DFT results

formula	symmetry	case	theory	remark	result
OZn	-	Au in an interstitial position, at the chemical-potential limit giving the lowest formation energy, Δμ(Au) = 0 eV (elemental reference)	r2SCAN with HSE06 band edges	a lower state may be missing; not checked against measurements	formation energy with Fermi level at valence band top (charge +2) 2.55 eV; formation energy with Fermi level at valence band top (charge +1) 1.99 eV; formation energy with Fermi level in mid gap 3.26 eV
O2Zr	Pca21	substitutional Ru impurity at the Zr site, optimal growth conditions for doping, Ru at 0 eV and Zr at -7.6 eV on a chemical-potential scale where the pure elements are 0	r2SCAN with HSE06 band edges	not converged with the cell's size; not checked against measurements	formation energy with Fermi level at valence band top (charge +4) -2.50 eV
N2OSi2	Cmc21	Cu in an interstitial position, at the chemical-potential limit giving the lowest formation energy, Δμ(Cu) = 0 eV (elemental reference)	r2SCAN with HSE06 band edges	a lower state may be missing; an unsure finite-size correction; not checked against measurements	formation energy with Fermi level at valence band top (charge +2) -0.96 eV
anatase (O2Ti)	-	Pt in an interstitial position, at the chemical-potential limit giving the lowest formation energy, Δμ(Pt) = 0 eV (elemental reference)	r2SCAN with HSE06 band edges	a lower state may be missing; an unsure finite-size correction; not checked against measurements	formation energy with Fermi level at valence band top (charge +5) -6.66 eV; formation energy with Fermi level at valence band top (charge +4) -6.22 eV; formation energy with Fermi level in mid gap 1.04 eV
α-Al2O3	-	P in an interstitial position, at the chemical-potential limit giving the lowest formation energy, Δμ(P) = 0 eV (elemental reference)	r2SCAN with HSE06 band edges	a lower state may be missing; not converged with the cell's size; an unsure finite-size correction; not checked against measurements	formation energy with Fermi level at valence band top (charge +5) -8.35 eV; formation energy with Fermi level at valence band top (charge +4) -6.91 eV; formation energy with Fermi level at valence band top (charge +3) -4.63 eV; formation energy with Fermi level in mid gap 7.53 eV
Al7N8Sc	Cm	substitutional Sb impurity at the Al site, ordered alloy, 2a site coordinated by 4 N at an average distance of 1.91 Å, under the growth conditions most favorable for this defect, Δμ_Sb = 0 eV and Δμ_Al = -2.23 eV relative to the elemental phases	r2SCAN with HSE06 band edges	the host itself is unstable; the chemical potentials are unsure; not checked against measurements	formation energy with Fermi level at valence band top (charge +2) -1.67 eV; formation energy with Fermi level at valence band top (charge +1) 1.25 eV; formation energy with Fermi level at valence band top (charge 0) 4.30 eV; formation energy with Fermi level at valence band top (charge -1) 8.56 eV; formation energy with Fermi level at valence band top (charge -2) 13.07 eV; formation energy with Fermi level at valence band top (charge -3) 18.62 eV
rutile O2Sn	-	substitutional Ge impurity at the Sn site, optimal growth conditions for doping, Ge at -3.25 eV and Sn at -3.41 eV on a chemical-potential scale where the pure elements are 0	r2SCAN with HSE06 band edges + a polaron self-interaction correction	not checked against measurements	formation energy with Fermi level at valence band top (charge +1) 0.18 eV
anosovite-type N5Ta3	-	substitutional S impurity at the N site, occupying 8f with 3 Ta neighbours averaging 2.01 Å, S at -0.98 eV and N at -1.02 eV relative to the elemental phases	r2SCAN with HSE06 band edges + a hydrogenic model with r2SCAN's band mass	not converged with the cell's size; not checked against measurements	formation energy with Fermi level at valence band top (charge 0) 1.80 eV
hexagonal BN	-	substitutional Cl impurity at the N site, optimal growth conditions for doping, Cl at -1.56 eV and N at -2.81 eV on a chemical-potential scale where the pure elements are 0	r2SCAN+rVV10 with HSE06 band edges	not converged with the cell's size; not checked against measurements	formation energy with Fermi level at valence band top (charge +1) 3.78 eV; formation energy with Fermi level at valence band top (charge 0) 5.90 eV; formation energy with Fermi level at valence band top (charge -1) 10.91 eV; formation energy with Fermi level at valence band top (charge -2) 15.78 eV; formation energy with Fermi level in mid gap 5.90 eV
O6Pb2TiZr	R3m	substitutional vanadium impurity at the Zr site, optimal growth conditions for doping, V at -3.65 eV and Zr at -6.26 eV on a chemical-potential scale where the pure elements are 0	r2SCAN with HSE06 band edges	not checked against measurements	formation energy with Fermi level at valence band top (charge +1) -1.77 eV; formation energy with Fermi level at valence band top (charge 0) 0.37 eV; formation energy with Fermi level at valence band top (charge -1) 2.86 eV; formation energy with Fermi level at valence band top (charge -2) 5.75 eV; formation energy with Fermi level in mid gap 0.17 eV
3R-MoS2	R3m	interstitial Ti, in the growth that favours it most, with chemical potentials relative to the elements of -1.96 eV for Ti	r2SCAN+rVV10 with HSE06 band edges	a lower state may be missing; the defect may not keep this charge in a larger cell; not checked against measurements	formation energy with Fermi level at valence band top (charge -1) 4.54 eV; formation energy with Fermi level at valence band top (charge -2) 6.23 eV
LiNbO3-type LiO3Ta	-	substitutional Cu impurity at the Li site, optimal growth conditions for doping, Cu at 0 eV and Li at -3.07 eV on a chemical-potential scale where the pure elements are 0	r2SCAN with HSE06 band edges	not checked against measurements	formation energy with Fermi level at valence band top (charge +4) -5.63 eV; formation energy with Fermi level at valence band top (charge +3) -5.09 eV; formation energy with Fermi level at valence band top (charge +2) -4.40 eV; formation energy with Fermi level at valence band top (charge +1) -2.46 eV; formation energy with Fermi level at valence band top (charge 0) 0.48 eV; formation energy with Fermi level in mid gap 0.26 eV
Al7GaN8	Cm	substitutional Hf impurity at the Al site, ordered alloy, 4-fold N-coordinated 4b site, mean host bond length 1.89 Å, optimal growth conditions for incorporation on this site, μ(Hf) = -2.63 eV and μ(Al) = -1.96 eV with respect to the elements	r2SCAN with HSE06 band edges + a polaron self-interaction correction	not checked against measurements	formation energy with Fermi level at valence band top (charge 0) 3.03 eV
AlAs4In3	P-43m	substitutional P impurity at the Al site, ordered alloy, at the chemical-potential limit that minimizes the defect formation energy, μ_P = -0.24 eV and μ_Al = -1.22 eV referenced to the elements	r2SCAN+rVV10 with HSE06 band edges	not checked against measurements	formation energy with Fermi level at valence band top (charge +2) 0.68 eV; formation energy with Fermi level at valence band top (charge +1) 1.26 eV; formation energy with Fermi level at valence band top (charge 0) 2.15 eV; formation energy with Fermi level at valence band top (charge -1) 3.65 eV; formation energy with Fermi level in mid gap 1.71 eV
Ge	-	Ni in an interstitial position, at the chemical-potential limit giving the lowest formation energy, Δμ(Ni) = -0.52 eV (elemental reference)	r2SCAN with HSE06 band edges	an unsure finite-size correction; a lower state may be missing; not checked against measurements	formation energy with Fermi level at valence band top (charge 0) 1.98 eV; formation energy with Fermi level in mid gap 1.98 eV
zinc-blende GeSi	-	substitutional Cu impurity at the Si site, optimal growth conditions for doping, Cu at -0.1 eV and Si at 0 eV on a chemical-potential scale where the pure elements are 0	r2SCAN with HSE06 band edges	not checked against measurements	formation energy with Fermi level at valence band top (charge -1) 2.20 eV; formation energy with Fermi level at valence band top (charge -2) 3.22 eV; formation energy with Fermi level in mid gap 1.65 eV
As2Se3	C2/m	Ta in an interstitial position, at the chemical-potential limit giving the lowest formation energy, Δμ(Ta) = -2.43 eV (elemental reference)	r2SCAN+rVV10 with HSE06 band edges	a lower state may be missing; not checked against measurements	formation energy with Fermi level at valence band top (charge +2) 1.48 eV; formation energy with Fermi level at valence band top (charge +1) 1.97 eV; formation energy with Fermi level at valence band top (charge 0) 2.88 eV; formation energy with Fermi level at valence band top (charge -1) 3.27 eV
2H-WS2	P63/mmc	interstitial Ru, in the growth that favours it most, with chemical potentials relative to the elements of 0 eV for Ru	r2SCAN+rVV10 with HSE06 band edges	a lower state may be missing; not checked against measurements	formation energy with Fermi level at valence band top (charge +2) 2.63 eV; formation energy with Fermi level at valence band top (charge +1) 2.84 eV; formation energy with Fermi level at valence band top (charge 0) 3.25 eV; formation energy with Fermi level at valence band top (charge -1) 4.09 eV; formation energy with Fermi level at valence band top (charge -2) 5.37 eV; formation energy with Fermi level in mid gap 3.25 eV
tetragonal O3PbTi	P4mm	substitutional H impurity at the O site, site 1b, first shell 1 × Ti at 1.76 Å on average, in the dopant's best-case growth limit, with H at -0.71 eV and O at -2.69 eV versus their elemental reference phases	r2SCAN with HSE06 band edges + a polaron self-interaction correction	not checked against measurements	formation energy with Fermi level at valence band top (charge 0) 2.83 eV
HfZrO4	Cmmm	B on Zr's site, with chemical potentials relative to the elements of 0 eV for B and 0 eV for Zr	r2SCAN with HSE06 band edges + a polaron self-interaction correction	not checked against measurements	formation energy with Fermi level at valence band top (charge 0) 7.62 eV
O4SnZn2	P4122	substitutional P impurity at the Zn site, Wyckoff position 4c, coordinated by 4 O at an average distance of 1.99 Å, most favourable growth conditions, Δμ_P = -1.92 eV and Δμ_Zn = -0.48 eV relative to the elemental phases	r2SCAN with HSE06 band edges	an unsure finite-size correction; not checked against measurements	formation energy with Fermi level at valence band top (charge +3) -5.96 eV; formation energy with Fermi level in mid gap -1.05 eV
zinc-blende CdS	F-43m	interstitial Cr, in the growth that favours it most, with chemical potentials relative to the elements of -0.35 eV for Cr	r2SCAN with HSE06 band edges	a lower state may be missing; an unsure finite-size correction; not checked against measurements	formation energy with Fermi level at valence band top (charge +3) -1.35 eV
α-GeSe	Pnma	substitutional Ru impurity at the Ge site, optimal growth conditions for doping, Ru at -0.87 eV and Ge at 0 eV on a chemical-potential scale where the pure elements are 0	r2SCAN+rVV10 with HSE06 band edges	the defect may not keep this charge in a larger cell; not checked against measurements	formation energy with Fermi level at valence band top (charge +2) 2.43 eV
CuAu-ordered AlAs2Ga	-	P in an interstitial position, atomically ordered alloy, growth limit most favourable to defect formation, phosphorus chemical potential of -0.24 eV measured from the element	r2SCAN with HSE06 band edges	a lower state may be missing; not checked against measurements	formation energy with Fermi level at valence band top (charge +1) 2.61 eV; formation energy with Fermi level at valence band top (charge 0) 3.39 eV; formation energy with Fermi level at valence band top (charge -1) 4.21 eV; formation energy with Fermi level in mid gap 3.29 eV
α-OSn	P4/nmm	H in an interstitial position, at the chemical-potential limit giving the lowest formation energy, Δμ(H) = -0.71 eV (elemental reference)	r2SCAN+rVV10 with HSE06 band edges	an unsure finite-size correction; not checked against measurements	formation energy with Fermi level at valence band top (charge +1) 1.57 eV; formation energy with Fermi level at valence band top (charge -1) 2.64 eV; formation energy with Fermi level in mid gap 1.71 eV
AlAs	-	Ru in an interstitial position, at the chemical-potential limit giving the lowest formation energy, Δμ(Ru) = -0.6 eV (elemental reference)	r2SCAN with HSE06 band edges	a lower state may be missing; not checked against measurements	formation energy with Fermi level at valence band top (charge +2) 1.21 eV; formation energy with Fermi level at valence band top (charge +1) 1.81 eV; formation energy with Fermi level at valence band top (charge 0) 2.85 eV; formation energy with Fermi level at valence band top (charge -1) 5.18 eV; formation energy with Fermi level at valence band top (charge -2) 7.08 eV; formation energy with Fermi level in mid gap 2.85 eV
rutile F2Mg	-	Si in an interstitial position, chemical potentials referenced to the elemental phases	HSE06	a lower state may be missing; the guest may have taken a host atom's site; not checked against measurements	formation energy with Fermi level at valence band top (charge -1) 16.07 eV
2H-MoTe2	P63/mmc	interstitial F, in the growth that favours it most, with chemical potentials relative to the elements of -3.18 eV for F	r2SCAN+rVV10 with HSE06 band edges	a lower state may be missing; not checked against measurements	formation energy with Fermi level at valence band top (charge +1) 1.49 eV; formation energy with Fermi level at valence band top (charge -1) 1.91 eV; formation energy with Fermi level in mid gap 1.31 eV
trigonal Te	P3121	Ge at a substitutional site, optimal growth conditions for doping, Ge at -0.13 eV and Te at 0 eV on a chemical-potential scale where the pure elements are 0	r2SCAN+rVV10 with HSE06 band edges	an unsure finite-size correction; not checked against measurements	formation energy with Fermi level at valence band top (charge -2) 1.38 eV; formation energy with Fermi level in mid gap 0.77 eV
SeZn	-	substitutional Mg impurity at the Zn site, optimal growth conditions for doping, Mg at -1.24 eV and Zn at 0 eV on a chemical-potential scale where the pure elements are 0	r2SCAN with HSE06 band edges	not checked against measurements	formation energy with Fermi level at valence band top (charge 0) 0.12 eV; formation energy with Fermi level in mid gap 0.12 eV
ZnInGaO4	R3m	P on In's site, in the growth that favours it most, with chemical potentials relative to the elements of -1.35 eV for P and -0.02 eV for In	r2SCAN with HSE06 band edges + a hydrogenic model with r2SCAN's band mass	not checked against measurements	formation energy with Fermi level at valence band top (charge +1) 0.99 eV; formation energy with Fermi level at valence band top (charge 0) 3.99 eV
beta-Ga2O3	-	F in an interstitial position, chemical potentials referenced to the elemental phases	HSE06	a lower state may be missing; the guest may have taken a host atom's site; not checked against measurements	formation energy with Fermi level at valence band top (charge +3) -2.83 eV; formation energy with Fermi level at valence band top (charge +2) -2.33 eV; formation energy with Fermi level at valence band top (charge +1) -1.29 eV